crystal	symmetry	method	net magnetic moment μ [μ_B/atom]
orthorhombic iron cobalt silicide FeCoSi	Pnma, No. 62	HISS	1.27
cubic intermetallic Mn6PtAl	Pm-3, No. 200	v2-sregTM	2.64